Crystal & System & Functional & Remark & Result \\
\hline
TS for O hopping inward at the stepped Rh(211) face & O at 1.4 at./nm², between its strongest binding sites 0 to 2.15 Å and 2.15 to 4.3 Å under the surface & rev-vdW-DF2 & - & vibrational frequency of O in the fixed host (lower of two modes across the path) 574 cm⁻¹; vibrational frequency of O in the fixed host (higher of two modes across the path) 677 cm⁻¹ \\
atomic O on the ferromagnetic Ni(111) surface & the most weakly bound atom of an adsorbed layer of 4.2 O atoms/nm² (2 per cell), with the others left on the surface, most stable site & rev-vdW-DF2 & - & vibrational frequency of O in the fixed host (lowest of three modes) 391 cm⁻¹; vibrational frequency of O in the fixed host (middle of three modes) 396 cm⁻¹; vibrational frequency of O in the fixed host (highest of three modes) 484 cm⁻¹ \\
an extra O atom in amorphous ZrB2 & in one cell, at the most stable site, with nearby atoms Zr 2.10, Zr 2.12, Zr 2.14, Zr 2.19 Å away & r2SCAN & a learned potential made the glass & vibrational frequency of O in the fixed host (lowest of three modes) 435 cm⁻¹; vibrational frequency of O in the fixed host (middle of three modes) 444 cm⁻¹; vibrational frequency of O in the fixed host (highest of three modes) 513 cm⁻¹ \\